Calculations on a neutral H interstitial in SnSi5C6 [P-4m2] (48-atom cell) with DFT (r2SCAN) yield a max. displacement of host atoms of 0.328 Å.

Calculations on Nb2O11W2 [R-3m] with PET-OMat-S+D3(BJ) (machine-learned potential) (remark: without LO-TO splitting) yield a highest-frequency Γ mode without LO–TO splitting of 1000 1/cm.

With DFT (r2SCAN), we obtain for the (001) surface of UB12 [Fm-3m] (7.4 Å film) a nearest-neighbor distance averaged over all atoms of 1.746 Å, a film thickness measured between the outermost atomic centers of 5.908 Å and a minimum atomic pair distance r_min of 1.624 Å.

With hybrid DFT (HSE06), we obtain for a (11-20) slab of Ag5Al (parent-cubic {110} orientation, thickness of about 9 Å, with replacement of the outermost silver by gold) a WF of 4.7 eV.

With mBEEF, we obtain for the (110) La5SSe4 surface [I4/mmm] (9.0 Å thick film) a WF of 2.3 eV.

With DFT-PBEsol, we obtain for the (10-10) Ca3Ga3GePd2 surface [P-62m] (18.8 Å thick film) a WF of 2.9 eV.

Calculations on a neutral Ta vacancy in Ta2PdC [R-3m] (28-atom cell, from the pure elements) with PET-OMat-S (machine-learned potential) yield an energy of formation of 2.9 eV.

Calculations on Ag3Ga2AlS6 [I-4] with DFT (r2SCAN) yield a V/N of 21 Å3/atom.

With DFT (LDA), we obtain for the (101) Br4Cu2Zn surface [I-42m] (14.9 Å thick film) a CBM depth below vacuum of 3.9 eV.

With DFT (r2SCAN), we obtain for a neutral P vacancy in Sc3P [Pnma] (32-atom cell, Sc-rich) an energy of formation of 0.8 eV.

With N12, we obtain for the (100) BeHgTe5Zn3 surface [Imm2] (4.3 Å thick film) an E_vac − E_VBM of 4.8 eV.

With DFT (r2SCAN), we obtain for FeGeOS [P212121] a DOS within ~0.4 eV of EF of 0.381 states/eV per atom, a spin polarisation in the vicinity of the Fermi level of -5.23 % and a max. atomic spin moment ms of 1.671 μB.